Formula & Symmetry & Method & Result \\
\hline
HfCuBi & Pmma & r2SCAN+rVV10 & Fermi-level DOS projected onto Hf 5d orbitals (per eV per Hf atom) 0.85; Fermi-level DOS projected onto Cu 3d orbitals (per eV per Cu atom) 0.14; Fermi-level DOS projected onto Bi 6s orbitals (per eV per Bi atom) 0.027; Fermi-level DOS projected onto Bi 6p orbitals (per eV per Bi atom) 0.34 \\
RbAgRe2O8 & C2/m & r2SCAN & rubidium electric field gradient (Vzz) -4.74 ×10²¹ V/m²; EFG asymmetry parameter η at the Rb site 0.76; absolute value of the nuclear quadrupole coupling constant of rubidium 15.3 MHz; frequency of the uppermost Rb NQR line 8.36 MHz; silver electric field gradient (Vzz) -7.38 ×10²¹ V/m²; EFG asymmetry parameter η at the Ag site 0.95 \\
Tl₃Pb₂CeTe₆ & C2/m & r2SCAN+rVV10 & Fermi-level DOS projected onto Te 5s orbitals (per eV per Te atom) 0.011; Fermi-level DOS projected onto Te 5p orbitals (per eV per Te atom) 0.61 \\
Zr₂Ta₄Al₃C₃ & C2/c & r2SCAN & plasma frequency ωp 2.76 eV; r.m.s. Fermi speed 3.55 ×10⁵ m/s; ρλ 24.9 ×10⁻¹⁶ Ω m²; lowest free-carrier plasma energy 1.95 eV; ωp,max 3.21 eV; product of bulk resistivity and mean free path (ρ0λ) along the optimal axis 19.7 ×10⁻¹⁶ Ω m² \\